Simulation summary

Task: estimate the r2SCAN+rVV10 result for the etch step (*Ge)(*Si)Si(OH)2 + H2O(g) → (*Ge)Si(OH)3 + *SiH (H2O breaking the Si-Si back bond; once the site has reacted with 1 H2O) on (100) surface of Si<sub>0.5</sub>Ge<sub>0.5</sub> in the 2×1 reconstruction with one H at each end of every dimer (at the Si that starts bonded to O at 1.64, O at 1.65, Si at 2.36 and Ge at 2.41 Å, whose 2.36 Å bond breaks, 1.22 nm² cell) (remark: not checked against measurements; one random arrangement of the alloy).
Answer: ΔE<sub>ads</sub> prior to reaction (< 0 when bound) -0.50 eV and relative energy of the product (separated reactants = 0) -0.96 eV

Q: What does B2GP-PLYP-D3(BJ)//ωB97X-D3(BJ) give for gaseous Cu(NH3) (name: amminecopper) (remark: not checked against measurements; the ion is at best metastable)?
A: The electron affinity (adiabatic) is 0.31 eV and the anion vertical electron detachment energy (VEDE) is 0.35 eV.

Task: estimate the r2SCAN + a Boltzmann size-effect model result for TiRe (Pm-3m) ((111) top surface, current along [10-1], single crystal with fully diffuse surfaces) (remark: not checked against measurements; its bulk resistivity comes from a calculation that missed its lab check).
Answer: electrical resistivity as a 5 nm thin film at 295 K 12.7 μΩ cm, electrical resistivity as a 10 nm thin film at 295 K 9.73 μΩ cm and electrical resistivity as a 20 nm thin film at 295 K 8.12 μΩ cm

Task: estimate the LAK on r2SCAN geometries result for ZnO (P63mc) with I on 6.25% of the O sites (2.6×10²¹ cm⁻³) (periodic array of neutral dopants, at the undoped r2SCAN lattice, no spin-orbit coupling) (remark: not checked against measurements).
Answer: Fermi level position above the CBM (pristine host, same electron density, compensating jellium) 1.746 eV

Q: What does PBEsol give for wurtzite AlN with Ti on 2.08% of the cation sites and C on 2.08% of the anion sites (stress-free, one quasi-random Al47TiCN47 cell) (remark: not checked against measurements)?
A: The unit-cell parameter a is 3.122 angstrom and the unit-cell parameter c is 4.981 angstrom.

Q: What does a collision-limit estimate on CCSD(T)//PBE0-D3(BJ) give for the gas-phase reaction Ta(iBu)F4 → TaF4 + iBu (remark: not checked against measurements)?
A: The upper limit of log10 k∞ (k∞ in s⁻¹) at 200 °C is -11.7, the upper limit of log10 k∞ (k∞ in s⁻¹) at 300 °C is -6.1 and the upper limit of log10 k∞ (k∞ in s⁻¹) at 400 °C is -2.3.

Q: What does r2SCAN give for hcp Ru (11-22)[1-100] symmetric tilt grain boundary containing Ni (substitutional at a Ru site 2.3 Å from the GB plane, one solute per 0.95 nm²) (remark: this method missed its lab check)?
A: The dopant or impurity segregation energy, bulk Ru substitutional site as zero (negative if trapped) is -0.04 eV.

Task: estimate the r2SCAN result for a Ga atom (bonded to 4 O; to 5 O without the defect; 3.85 Å from the defect) at an O vacancy (charge +2; the missing O was bonded to 1 In, 2 Ga and 1 Zn; nearest metals Ga at 2.4 Å, Zn at 2.5 Å, In at 2.5 Å, Ga at 2.8 Å and Ga at 3.6 Å) in a-InGaZnO (In:Ga:Zn = 1:2:1) (remark: such values missed their lab check; a learned potential made the glass).
Answer: ⁷¹Ga quadrupole coupling constant (C_Q) -15.4 MHz and EFG asymmetry parameter η 0.43

Task: estimate the ωB97X-D3(BJ) result for gaseous PMe2(NEt2)⁺ (doublet, cation of: (diethylamino)dimethylphosphine).
Answer: zero-point energy 5.926 eV

Q: What does harmonic transition-state theory on rev-vdW-DF2 give for the reaction star-C4* → CCC* + C* on Al-terminated θ-CuAl2(001) (star-C4: three bare carbon atoms around a fourth) (remark: this method missed its lab check on barriers; the surface itself rearranges)?
A: The 200 °C forward rate constant, log10(k/s⁻¹) is 6.8, the 300 °C forward rate constant, log10(k/s⁻¹) is 7.9, the 400 °C forward rate constant, log10(k/s⁻¹) is 8.7 and the log10 of the reverse reaction rate per site in s⁻¹ at unit coverages and 300 °C is -0.7.

Task: estimate the DD-PBE0 on HSE06 geometries result for a silicon–carbon divacancy (V<sub>Si</sub>–V<sub>C</sub>) in 3C-SiC (3C polytype, charge 0, spin 1, about C3v symmetry, nucleus: Si with 4 C at 1.83 to 1.91 Å, 1.83 Å from the atom with the most spin, mean of 6 alike).
Answer: spin-up minus spin-down electron count in the atom's Voronoi cell 0.011 electrons

Task: estimate the LAK ΔSCF on r2SCAN geometries result for a Ga atom (with a share of the trapped electrons; neighbours O at 1.85, 1.89 and 1.90 Å; nearest metal In at 2.50 Å; 2.46 Å from the defect) at interstitial H (charge -1; as a hydroxyl; nearest metals Ga at 2.5 Å, Ga at 2.5 Å, In at 2.5 Å, In at 2.6 Å and In at 2.7 Å) in amorphous In-Ga-O with In:Ga = 3:1 (remark: not checked against measurements; a learned potential made the glass; metals trap two of the electrons, and in HSE06 such forms are almost never as stable as charge +1; without the cell's charged background, about 0.2 eV higher per unit of positive charge).
Answer: core-electron binding energy shift ΔCEBE of Ga 2p from the Ga mean in the defect-free film -0.20 eV